| Compound | Symmetry | Method | Remark | Result | experiment |
|---|---|---|---|---|---|
| S7Y5 | C2/m | DFT (r2SCAN) | metallic, and in good metals electrons carry most of the heat | electron thermal conductivity ke at 300 K (WF law) 9.5 W/(m·K); bulk/shear modulus ratio 2.00; longitudinal sound velocity 5.81 km/s; shear sound velocity 3.18 km/s; mean sound speed 3.55 km/s; T_Debye 372 K; minimal lattice thermal conductivity (k_min) 0.84 W/(m·K) | - |
| BaPtSrZn | R3m | r²SCAN+rVV10 | metallic, and in good metals electrons carry most of the heat | charge-carrier thermal conductivity LσT at 300 K calculated with r²SCAN 20 W/(m·K); bulk/shear modulus ratio 2.80; longitudinal sound velocity 2.53 km/s; shear sound velocity 1.25 km/s; mean sound speed 1.40 km/s; T_Debye 128 K; minimal lattice thermal conductivity (k_min) 0.26 W/(m·K) | - |
| TiRh3 | Pm-3m | DFT (r2SCAN) | metallic, and in good metals electrons carry most of the heat | electron thermal conductivity ke at 300 K (WF law) 61 W/(m·K); bulk/shear modulus ratio 1.81; longitudinal sound velocity 6.43 km/s; shear sound velocity 3.63 km/s; mean sound speed 4.03 km/s; T_Debye 499 K; minimal lattice thermal conductivity (k_min) 1.3 W/(m·K) | Debye temperature 526 K (calorimetric) |
| NZr3 | R-3c | DFT (r2SCAN) | metallic, and in good metals electrons carry most of the heat | electron thermal conductivity ke at 300 K (WF law) 11 W/(m·K); bulk/shear modulus ratio 2.03; longitudinal sound velocity 5.95 km/s; shear sound velocity 3.25 km/s; mean sound speed 3.62 km/s; T_Debye 409 K; minimal lattice thermal conductivity (k_min) 1.0 W/(m·K) | - |
| PdSmTl | P-62m | DFT (r2SCAN) | metallic, and in good metals electrons carry most of the heat | electron thermal conductivity ke at 300 K (WF law) 14 W/(m·K); bulk/shear modulus ratio 2.89; longitudinal sound velocity 3.42 km/s; shear sound velocity 1.66 km/s; mean sound speed 1.87 km/s; T_Debye 196 K; minimal lattice thermal conductivity (k_min) 0.47 W/(m·K) | - |
| ordered Hf0.75Ti0.25C | Cmmm | DFT (r2SCAN) | metallic, and in good metals electrons carry most of the heat | electron thermal conductivity ke at 300 K (WF law) 48 W/(m·K); bulk/shear modulus ratio 1.29; longitudinal sound velocity 6.76 km/s; shear sound velocity 4.17 km/s; mean sound speed 4.60 km/s; T_Debye 600 K; minimal lattice thermal conductivity (k_min) 1.6 W/(m·K) | - |
| GaIr2Zn | P4/mmm | DFT (r2SCAN) | metallic, and in good metals electrons carry most of the heat | electron thermal conductivity ke at 300 K (WF law) 240 W/(m·K); bulk/shear modulus ratio 2.25; longitudinal sound velocity 4.94 km/s; shear sound velocity 2.61 km/s; mean sound speed 2.92 km/s; T_Debye 363 K; minimal lattice thermal conductivity (k_min) 0.99 W/(m·K) | - |
| Ba2BiSb2 | Immm | r²SCAN+rVV10 | metallic, and in good metals electrons carry most of the heat | electronic thermal conductivity at 300 K from the Wiedemann–Franz law (PBEsol+SOC) 7.1 W/(m·K); bulk/shear modulus ratio 2.06; longitudinal sound velocity 3.15 km/s; shear sound velocity 1.71 km/s; mean sound speed 1.91 km/s; T_Debye 171 K; minimal lattice thermal conductivity (k_min) 0.33 W/(m·K) | - |
| Al2Ga2La | I4/mmm | DFT (r2SCAN) | metallic, and in good metals electrons carry most of the heat | electron thermal conductivity ke at 300 K (WF law) 35 W/(m·K); bulk/shear modulus ratio 2.11; longitudinal sound velocity 4.83 km/s; shear sound velocity 2.60 km/s; mean sound speed 2.91 km/s; T_Debye 317 K; minimal lattice thermal conductivity (k_min) 0.75 W/(m·K) | - |
| Ag2HfZn | Fm-3m | DFT (r2SCAN) | metallic, and in good metals electrons carry most of the heat | electron thermal conductivity ke at 300 K (WF law) 28 W/(m·K); bulk/shear modulus ratio 5.17; longitudinal sound velocity 3.81 km/s; shear sound velocity 1.49 km/s; mean sound speed 1.69 km/s; T_Debye 195 K; minimal lattice thermal conductivity (k_min) 0.57 W/(m·K) | - |
| Mo2GaC MAX phase | P63/mmc | DFT (r2SCAN) | metallic, and in good metals electrons carry most of the heat | electron thermal conductivity ke at 300 K (WF law) 23 W/(m·K); bulk/shear modulus ratio 2.01; longitudinal sound velocity 6.29 km/s; shear sound velocity 3.44 km/s; mean sound speed 3.83 km/s; T_Debye 482 K; minimal lattice thermal conductivity (k_min) 1.3 W/(m·K) | - |
| LaSi2Sr | Cmcm | DFT (r2SCAN) | metallic, and in good metals electrons carry most of the heat | electron thermal conductivity ke at 300 K (WF law) 16 W/(m·K); bulk/shear modulus ratio 1.26; longitudinal sound velocity 4.82 km/s; shear sound velocity 3.00 km/s; mean sound speed 3.30 km/s; T_Debye 326 K; minimal lattice thermal conductivity (k_min) 0.66 W/(m·K) | - |
| Mo5W2 | R-3m | DFT (r2SCAN) | metallic, and in good metals electrons carry most of the heat | electron thermal conductivity ke at 300 K (WF law) 120 W/(m·K); bulk/shear modulus ratio 2.08; longitudinal sound velocity 6.06 km/s; shear sound velocity 3.28 km/s; mean sound speed 3.66 km/s; T_Debye 435 K; minimal lattice thermal conductivity (k_min) 1.1 W/(m·K) | - |
| Cu15Si4-type Ge4Li15 | - | DFT (r2SCAN) | metallic, and in good metals electrons carry most of the heat | electron thermal conductivity ke at 300 K (WF law) 4.9 W/(m·K); bulk/shear modulus ratio 1.44; longitudinal sound velocity 5.12 km/s; shear sound velocity 3.08 km/s; mean sound speed 3.40 km/s; T_Debye 402 K; minimal lattice thermal conductivity (k_min) 0.99 W/(m·K) | - |
| Al3Hf4 | P6/mmm | DFT (r2SCAN) | metallic, and in good metals electrons carry most of the heat | electron thermal conductivity ke at 300 K (WF law) 35 W/(m·K); bulk/shear modulus ratio 1.24; longitudinal sound velocity 5.07 km/s; shear sound velocity 3.15 km/s; mean sound speed 3.48 km/s; T_Debye 388 K; minimal lattice thermal conductivity (k_min) 0.89 W/(m·K) | - |
| CGa2NZr4 | P-3m1 | DFT (r2SCAN) | metallic, and in good metals electrons carry most of the heat | electron thermal conductivity ke at 300 K (WF law) 22 W/(m·K); bulk/shear modulus ratio 1.50; longitudinal sound velocity 6.41 km/s; shear sound velocity 3.81 km/s; mean sound speed 4.21 km/s; T_Debye 492 K; minimal lattice thermal conductivity (k_min) 1.2 W/(m·K) | - |
| B4NiSm | I4/mmm | DFT (r2SCAN) | metallic, and in good metals electrons carry most of the heat | electron thermal conductivity ke at 300 K (WF law) 22 W/(m·K); bulk/shear modulus ratio 1.27; longitudinal sound velocity 7.66 km/s; shear sound velocity 4.75 km/s; mean sound speed 5.24 km/s; T_Debye 716 K; minimal lattice thermal conductivity (k_min) 2.0 W/(m·K) | - |
| FeGaMn | Pnma | DFT (r2SCAN) | metallic, and in good metals electrons carry most of the heat | carrier thermal conductivity LσT at 300 K calculated with PBEsol 31 W/(m·K); bulk/shear modulus ratio 1.79; longitudinal sound velocity 5.38 km/s; shear sound velocity 3.04 km/s; mean sound speed 3.38 km/s; T_Debye 426 K; minimal lattice thermal conductivity (k_min) 1.1 W/(m·K) | - |
| ZrNiAl-type HfPRu | - | DFT (r2SCAN) | metallic, and in good metals electrons carry most of the heat | electron thermal conductivity ke at 300 K (WF law) 3.9 W/(m·K); bulk/shear modulus ratio 2.35; longitudinal sound velocity 5.65 km/s; shear sound velocity 2.94 km/s; mean sound speed 3.29 km/s; T_Debye 399 K; minimal lattice thermal conductivity (k_min) 1.1 W/(m·K) | - |
| Mo2Ti3 | R-3m | DFT (r2SCAN) | metallic, and in good metals electrons carry most of the heat | electron thermal conductivity ke at 300 K (WF law) 13 W/(m·K); bulk/shear modulus ratio 2.69; longitudinal sound velocity 5.87 km/s; shear sound velocity 2.93 km/s; mean sound speed 3.29 km/s; T_Debye 387 K; minimal lattice thermal conductivity (k_min) 1.0 W/(m·K) | Ti0.6Mo0.4 (alloy, bcc (β), Im-3m): Debye temperature 365 K (calorimetric, low-temperature specific heat) |
| SrZn | R-3m | r²SCAN+rVV10 | metallic, and in good metals electrons carry most of the heat | charge-carrier thermal conductivity LσT at 300 K calculated with r²SCAN 25 W/(m·K); bulk/shear modulus ratio 2.52; longitudinal sound velocity 2.94 km/s; shear sound velocity 1.50 km/s; mean sound speed 1.68 km/s; T_Debye 155 K; minimal lattice thermal conductivity (k_min) 0.32 W/(m·K) | - |
| SrPd4Ag | F-43m | DFT (r2SCAN) | metallic, and in good metals electrons carry most of the heat | electron thermal conductivity ke at 300 K (WF law) 34 W/(m·K); bulk/shear modulus ratio 3.22; longitudinal sound velocity 4.05 km/s; shear sound velocity 1.90 km/s; mean sound speed 2.14 km/s; T_Debye 241 K; minimal lattice thermal conductivity (k_min) 0.63 W/(m·K) | - |
| GeHfTe | P4/nmm | DFT (r2SCAN) | metallic, and in good metals electrons carry most of the heat | electron thermal conductivity ke at 300 K (WF law) 45 W/(m·K); bulk/shear modulus ratio 1.21; longitudinal sound velocity 3.09 km/s; shear sound velocity 1.94 km/s; mean sound speed 2.13 km/s; T_Debye 221 K; minimal lattice thermal conductivity (k_min) 0.47 W/(m·K) | - |
| AlHfNiPd | P63mc | DFT (r2SCAN) | metallic, and in good metals electrons carry most of the heat | electron thermal conductivity ke at 300 K (WF law) 34 W/(m·K); bulk/shear modulus ratio 2.64; longitudinal sound velocity 5.03 km/s; shear sound velocity 2.52 km/s; mean sound speed 2.83 km/s; T_Debye 338 K; minimal lattice thermal conductivity (k_min) 0.90 W/(m·K) | - |